Ba2TiTe4 (space group P21/m) was studied in r²SCAN+rVV10 shifted to the HSE06 gap, where its static refractive index n(0) equals 2.73, its optical permittivity ε_opt equals 7.44, its n at 589 nm equals 3.55, its birefringence Δn at long wavelengths equals 0.086, its 589 nm birefringence equals 0.535 and its photon energy at which the direct absorption coefficient reaches 1 μm⁻¹ equals 1.95 eV. triclinic C₁₈H₁₃BF₂N₂O₃ (space group P1̄) was studied in r²SCAN+rVV10 shifted to the HSE06 gap, where its static refractive index n(0) equals 2.10, its optical permittivity ε_opt equals 4.41, its n at 589 nm equals 3.72, its birefringence Δn at long wavelengths equals 0.806, its 589 nm birefringence equals 3.380 and its photon energy at which the direct absorption coefficient reaches 1 μm⁻¹ equals 2.11 eV. triclinic C₂H₁₂F₆N₂O₆P₂U₂ (space group P1̄) was studied in r²SCAN+rVV10 shifted to the HSE06 gap, where its static refractive index n(0) equals 1.62, its optical permittivity ε_opt equals 2.62, its n at 589 nm equals 1.63, its birefringence Δn at long wavelengths equals 0.059, its 589 nm birefringence equals 0.063 and its constringence equals 55. orthorhombic Al₄CaS₇ (space group Pmn2₁) was studied in r²SCAN shifted to the HSE06 gap, where its static refractive index n(0) equals 2.07, its optical permittivity ε_opt equals 4.28, its n at 589 nm equals 2.13, its birefringence Δn at long wavelengths equals 0.030, its 589 nm birefringence equals 0.034 and its constringence equals 24.